B3LYP-D4/C-PCM with 12 explicit outer waters gives aqueous-phase [Ti(NO2)(OH)3(H2O)] (octahedral, singlet, ligand bound by 2 O; ligand, in any protonation state: nitrite) an average distance from titanium to the oxygen donor atoms of the ligand of 2.417 angstrom, a Ti–O(H) bond length (avg.) of 1.812 angstrom, a ⟨r(Ti–OH2)⟩ of 2.117 angstrom, a total number of HBs donated to the outer solvating waters of 5 and a number of HOH···solute hydrogen bonds from the outer waters of 4.